DFT results

1. HfTi2Zn3 (space group P4/mmm, #123): r2SCAN heat of formation -0.2 eV atom⁻¹
2. ScSF (space group P4/nmm): HSE06 average volume per atom 14 A^3/atom
3. barium silicofluoride (space group Fm-3m, #225): r2SCAN length of lattice vector a 8.566 Å, calculated density 2.953 g cm⁻³, mean distance to the closest neighbouring atom 1.806 Å, avg. NN distance (F) 1.694 Å; vs experiment: BaSiF6 (R-3m): density 4.279 g/cm³ (288 K)
4. ZrVCSi (space group P-3m1, #164), keeping the TiVCSi lattice: HISS calculated bandgap energy 0.0 eV
5. InAlTe3 (space group C2/m, #12): rVV10 heat of formation -0.3 eV atom⁻¹
6. LiAuSb2 (space group C2/m): PBEsol (remark: doubtful: it relaxed to a cell whose proportions differ from the given one's by over 8%) K_0 47 GPa
7. Ga2BN2P (space group Imm2): RPA@r2SCAN heat of formation -0.5 eV atom⁻¹
8. PdAu2 (space group C2/m, #12): vdW-DF3-opt1 average volume per atom 16 A^3/atom
9. InBiTa2O8 (space group P-1, #2), (001)-plane biaxial strain: +0.8%: PBEsol average volume per atom 13 A^3/atom
10. CaAgZnSi2 (space group I-4m2, #119), (001) biaxial strain, ε_∥ = +3%, ε_⊥ = 0: WC near-Fermi-level density of states (DOS, window half-width ≈ 0.2 eV) 0.227 states/eV per atom
11. AgScPbO4 (space group I-4, #82), keeping the AgScGeO4 lattice: HSE06 calculated bandgap energy 1.8 eV
12. Mn2Sn (space group P4/nmm, #129): PBEsol+SOC (remark: doubtful) near-Fermi-level density of states (DOS, window half-width ≈ 0.2 eV) 0.926 states/eV per atom, largest atomic spin magnetic moment 2.655 Bohr magnetons, highest atom-resolved orbital moment m_L in absolute value 0.023 Bohr magnetons
13. ordered Mg0.25Cd0.75Te0.75S0.25 (space group Cm, #8): PET-MAD-S 1.6 (machine-learned potential) G_Hill 14.48 GPa, Hill-averaged Young's modulus 38.95 GPa, highest zone-center phonon frequency of the computed cell 316.5 cm^-1, energy relative to the composition-weighted average of MgCd3Te4 and MgCd3S4 in their I-42m forms 19.46 meV per atom, Poisson's ratio from the Hill-averaged bulk and shear moduli 0.345, polycrystalline P-wave velocity 3.482 km/s
14. L12 TiCo3 (space group Pm-3m, #221), (001)-plane biaxial strain: -0.75%: MEAM (force field) (remark: without LO-TO splitting) highest Γ-point phonon frequency 282 cm^-1
15. Na2PbSe2 (space group P-3m1, #164): PBEsol K_0 36 GPa
16. Sr2MnSO6 (space group Fm-3m): r2SCAN+rVV10 (remark: not the ground state) total magnetic moment per atom 0.5 Bohr magnetons per atom